Within r2SCAN+rVV10//rev-vdW-DF2, the reaction chd* → cyclo[CH2CHCHCHCHCH]* + H* on Ir(111) precovered with 1.9 (MeCp) per nm² (1.61 nm² cell, chd: 1,3-cyclohexadiene) (remark: the same calculation in rev-vdW-DF2 missed its lab check on clean surfaces' barriers; the clean surface's cell may differ in width) is found to have a coverage-induced shift of the transition-state energy from its clean-surface value, both relative to the gas phase of 0.60 eV.

Within rev-vdW-DF2, the reaction SiH3N(CH3)2* → SiH2N(CH3)2* + H* on Si-terminated TaSi2(10-12) precovered with 17.7 Ta per nm² (1.53 nm² cell) (remark: this method missed its lab check on clean surfaces' barriers; the layer has a lower arrangement that the search missed; the clean surface's value is doubtful) is found to have a coverage-induced shift of the transition-state energy from its clean-surface value, both relative to the gas phase of -1.86 eV.

Within RPBE//rev-vdW-DF2, the reaction Ni(CH2CHCH2)(Cp)* → Ni(CH2CHCH2)* + (Cp)* on Ni-terminated δ-Ni2Si(100) (axes b < a < c) precovered with 2.9 N(CH3)2 per nm² (1.05 nm² of surface per periodic cell) (remark: the barrier may be too high, as the path starts above the reactants' lowest state; the layer rearranges into a higher form than its reference, and a lower one may exist; it binds differently on the clean surface) is found to have a coverage-induced shift of the transition-state energy from its clean-surface value, both relative to the gas phase of 3.47 eV.

Rh(hfac)(CO)2* → Rh(CF3C(O)CC(CF3)O)(CO)2* + H* on Rh(211) + 11.2 B/nm² (1.78 nm² cell, hfac: hexafluoroacetylacetonate) was studied in r2SCAN+rVV10//rev-vdW-DF2 (remark: the same calculation in rev-vdW-DF2 missed its lab check on clean surfaces' barriers; the surface itself rearranges; the slab's lower magnetic state isn't used; it binds differently on the clean surface), where its coverage-induced shift of the transition-state energy from its clean-surface value, both relative to the gas phase equals 0.46 eV.

the reaction Ru(cymene)(tmm)* → Ru(cyclo[C(CH(CH3)2)CHCHC(CH2)CHCH])(tmm)* + H* on Ru(0001) precovered with 1.9 tmm per nm² (1.59 nm² cell, cymene: p-cymene, tmm: trimethylenemethane) was studied in optB88-vdW//rev-vdW-DF2 (remark: the same calculation in rev-vdW-DF2 missed its lab check on clean surfaces' barriers; the barrier may be too high, as the path starts above the reactants' lowest state; it binds differently on the clean surface), where its coverage-induced shift of the transition-state energy from its clean-surface value, both relative to the gas phase equals 1.16 eV.

Within RPBE//rev-vdW-DF2, the reaction TiI4* → TiI3* + I* on Al-terminated γ-TiAl(110) precovered with 8.8 CH3 per nm² (1.37 nm² of surface per periodic cell) (remark: the layer has a lower arrangement that the search missed; the surface itself rearranges; may include the slab's own magnetism; counts from the reactant's rearranged layer; the search may have missed a lower arrangement of the layer; may include a further rebuilding of the surface; the layer is metastable; it binds differently on the clean surface; DFT didn't follow the whole path; the clean surface's value is doubtful) is found to have a coverage-induced shift of the transition-state energy from its clean-surface value, both relative to the gas phase of 0.98 eV.

Within r2SCAN+rVV10//rev-vdW-DF2, the reaction SiH3Cl* → SiH2Cl* + H* on Si-terminated NbSi2(10-12) precovered with 3.9 N(CH3)2 per nm² (1.53 nm² cell) (remark: the same calculation in rev-vdW-DF2 missed its lab check on clean surfaces' barriers; the layer rearranges into a higher form than its reference, and a lower one may exist; it binds differently on the clean surface) is found to have a coverage-induced shift of the transition-state energy from its clean-surface value, both relative to the gas phase of 0.85 eV.

the reaction Pt(PF3)* → Pt* + PF3* on Si-terminated PtSi(011) (axes b < a < c) precovered with 12.7 Pt per nm² (1.58 nm² cell) was studied in RPBE//rev-vdW-DF2 (remark: the layer has a lower arrangement that the search missed; the barrier may be far too high, as the path may not begin at the reactant's lowest pose; the surface itself rearranges; counts from the reactant's rearranged layer; the top may be too high, as its layer is in a higher form than the reactant's; the layer is metastable; only an estimate, as no saddle converged), where its coverage-induced shift of the transition-state energy from its clean-surface value, both relative to the gas phase equals -1.13 eV.